Simulation summary

compound & space group & functional & result \\
\hline
Al2CuPd3 & P4/mmm & r2SCAN meta-GGA & N_4d(E_F) of Pd in states/(eV·Pd atom) 0.25; N_3d(E_F) of Cu in states/(eV·Cu atom) 0.10; N_3p(E_F) of Al in states/(eV·Al atom) 0.34 \\
Ga2Mo3Ti3 & R32 & r2SCAN meta-GGA & N_3d(E_F) of Ti in states/(eV·Ti atom) 1.05; N_4d(E_F) of Mo in states/(eV·Mo atom) 1.04; N_4s(E_F) of Ga in states/(eV·Ga atom) 0.020; N_4p(E_F) of Ga in states/(eV·Ga atom) 0.28 \\
TiNiP2 & P4/nmm & r2SCAN meta-GGA & N_3d(E_F) of Ti in states/(eV·Ti atom) 0.39; N_3d(E_F) of Ni in states/(eV·Ni atom) 0.24; N_3p(E_F) of P in states/(eV·P atom) 0.13 \\
Nb7Se12 & C2/m & r2SCAN+rVV10 & N_4d(E_F) of Nb in states/(eV·Nb atom) 0.98; N_4p(E_F) of Se in states/(eV·Se atom) 0.16 \\
Pt2Y4Zn5 & P2/m & r2SCAN meta-GGA & N_4d(E_F) of Y in states/(eV·Y atom) 0.97; N_5d(E_F) of Pt in states/(eV·Pt atom) 0.16; N_3d(E_F) of Zn in states/(eV·Zn atom) 0.009 \\
NaMn3I8 & R-3m & r2SCAN+U+rVV10 & N_3d(E_F) of Mn in states/(eV·Mn atom) 0.30; N_5p(E_F) of I in states/(eV·I atom) 0.93 \\
Co3Pt & I4/mmm & r2SCAN meta-GGA & N_3d(E_F) of Co in states/(eV·Co atom) 0.84; N_5d(E_F) of Pt in states/(eV·Pt atom) 0.29 \\
Mg3Sn2Sr & C2/m & r2SCAN meta-GGA & N_4d(E_F) of Sr in states/(eV·Sr atom) 0.25; N_5s(E_F) of Sn in states/(eV·Sn atom) 0.044; N_5p(E_F) of Sn in states/(eV·Sn atom) 0.34 \\
Co5P2Sc & Immm & r2SCAN meta-GGA & N_3d(E_F) of Sc in states/(eV·Sc atom) 0.35; N_3d(E_F) of Co in states/(eV·Co atom) 0.67; N_3p(E_F) of P in states/(eV·P atom) 0.13 \\
AgHf2Pd3Zr6 & P4/mmm & r2SCAN meta-GGA & N_5d(E_F) of Hf in states/(eV·Hf atom) 0.52; N_4d(E_F) of Zr in states/(eV·Zr atom) 0.64; N_4d(E_F) of Pd in states/(eV·Pd atom) 0.26; N_4d(E_F) of Ag in states/(eV·Ag atom) 0.041 \\
NdPtSn & Pnma & r2SCAN meta-GGA & N_5d(E_F) of Nd in states/(eV·Nd atom) 0.63; N_5d(E_F) of Pt in states/(eV·Pt atom) 0.25; N_5s(E_F) of Sn in states/(eV·Sn atom) 0.034; N_5p(E_F) of Sn in states/(eV·Sn atom) 0.46 \\
AsAu & P4_2/mmc & r2SCAN meta-GGA & N_5d(E_F) of Au in states/(eV·Au atom) 0.069; N_4s(E_F) of As in states/(eV·As atom) 0.037; N_4p(E_F) of As in states/(eV·As atom) 0.20 \\
Te3Ti & Cmcm & r2SCAN+rVV10 & N_3d(E_F) of Ti in states/(eV·Ti atom) 0.37; N_5s(E_F) of Te in states/(eV·Te atom) 0.012; N_5p(E_F) of Te in states/(eV·Te atom) 0.24 \\
Al3La4Zn & P4/mmm & r2SCAN meta-GGA & N_5d(E_F) of La in states/(eV·La atom) 0.80; N_4f(E_F) of La in states/(eV·La atom) 0.11; N_3d(E_F) of Zn in states/(eV·Zn atom) 0.017; N_3p(E_F) of Al in states/(eV·Al atom) 0.41 \\
AgF11Pt2 & I4/mcm & r2SCAN meta-GGA & N_4d(E_F) of Ag in states/(eV·Ag atom) 1.07; N_5d(E_F) of Pt in states/(eV·Pt atom) 1.84; N_2p(E_F) of F in states/(eV·F atom) 0.42 \\
FeGeAsO & P4/nmm & r2SCAN+rVV10 & N_3d(E_F) of Fe in states/(eV·Fe atom) 0.51; N_4s(E_F) of Ge in states/(eV·Ge atom) 0.10; N_4p(E_F) of Ge in states/(eV·Ge atom) 0.16; N_4s(E_F) of As in states/(eV·As atom) 0.022; N_4p(E_F) of As in states/(eV·As atom) 0.13; N_2p(E_F) of O in states/(eV·O atom) 0.036 \\